* monoclinic HfO2 (space group P21/c), Co on Hf's site: DFT-HSE06 distance from the Co atom to its nearest neighbour, O (charge +1) 1.83 Å, displacement of the Co atom from the lattice site (charge +1) 0.35 Å, distance from the Co atom to its nearest neighbour, O (charge 0) 1.86 Å, displacement of the Co atom from the lattice site (charge 0) 0.32 Å, distance from the Co atom to its nearest neighbour, O (charge -1) 1.90 Å, displacement of the Co atom from the lattice site (charge -1) 0.16 Å
* tetragonal PbTiO3 (space group P4mm), interstitial Co: DFT-r2SCAN distance from the Co atom to its nearest neighbour, O (charge +3) 1.81 Å, distance from the Co atom to its nearest neighbour, O (charge +2) 1.83 Å, distance from the Co atom to its nearest neighbour, O (charge +1) 1.90 Å
* tetragonal BaTiO3, cobalt-on-titanium substitution (Co_Ti): DFT-HSE06 (remark: the perfect host is probably unstable at 0 K) distance from the Co atom to its nearest neighbour, O (charge -3) 2.08 Å, displacement of the Co atom from the lattice site (charge -3) 0.08 Å
* tetragonal GeO2, cobalt-on-germanium substitution (Co_Ge): DD-RSH-CAM (remark: this charge state isn't settled) distance from the Co atom to its nearest neighbour, O (charge +1) 1.89 Å, displacement of the Co atom from the lattice site (charge +1) 0.18 Å, distance from the Co atom to its nearest neighbour, O (charge -1) 1.95 Å, displacement of the Co atom from the lattice site (charge -1) 0.00 Å, distance from the Co atom to its nearest neighbour, O (charge -2) 2.02 Å, displacement of the Co atom from the lattice site (charge -2) 0.00 Å